Computed values

- Mn2N [Pnnm], -1% biaxial strain in the (001) plane: r2SCAN meta-GGA density of states within about 0.2 eV of the Fermi level 0.391 states/eV per atom, spin polarisation near the Fermi level 8.13 %, largest spin moment on one atom 2.632 μB, energy relative to the unstrained cell 3.203 meV/atom, mean in-plane stress, positive in tension -4.917 GPa [observed: unstrained Mn2N (orthorhombic, Pbcn): ordered moment = 1.6 μB (for Mn, 120 K)]